Simulation summary

Formula & Case & Functional & Minimum N-Co distance between adsorbate N and surface Co [angstrom] \\
\hline
Me2NH on bare Co(0001) & coverage 1.19 per nm², intact & rev-vdW-DF2 & 2.13 \\